DFT results

hexagonal silicon carbide (P6_3mc), As replacing Si at the C-core Frank partial of vacancy type, 4H, 1/4[0001] Burgers vector, ⟨11-20⟩ line, (0001) fault, lowest core configuration found, one defect per 12.3 Å of dislocation line by r2SCAN meta-GGA (remark: this method missed its lab check in Si) -> Eb to the dislocation (Eb > 0 attractive), EF − E_VBM = 0.57 eV 0.38 eV, Eb to the dislocation (Eb > 0 attractive), EF − E_VBM = 1.74 eV 0.74 eV